We ran RPBE on rescaled r²SCAN geometries on an unsupported (111) film with a thickness of 1.16 nm, made of C1 Ta1 (Fm-3m) (conduction along [1-21] at 300 K, 9 layers of atoms, each face ending in tantalum) (remark: not checked against measurements) and found that its G_ball/W (ΔE_F = -0.2 eV) is 7.38 G₀/nm, its G_ball/W (ΔE_F = -0.1 eV) is 5.49 G₀/nm, its G_ball/W (ΔE_F = +0.1 eV) is 8.12 G₀/nm and its G_ball/W (ΔE_F = +0.2 eV) is 8.98 G₀/nm.

We ran ωB97M-V/SMD//B3LYP-D4 on the In-O bond cleavage of cluster In(OH)2(H2O)-OIn(OH)2(H2O) (modelling In2O3) by aqueous oxalic acid (explicit solvation by 3 further H2O, 1 mol dm⁻³ etchant, mechanism in which the metal first coordinates the new ligand) (remark: this method missed its lab check; includes the metal's uptake of water; the metal may hold too few waters; forms with a further bridge, which can be much lower, were left out) and found that its electronic energy of the first transition state (In-O bond formation) relative to the separated reactants is -166.2 kJ mol⁻¹ and its electronic energy of the second transition state (formation of the In–O bond) with respect to the isolated reactants is -189.6 kJ mol⁻¹.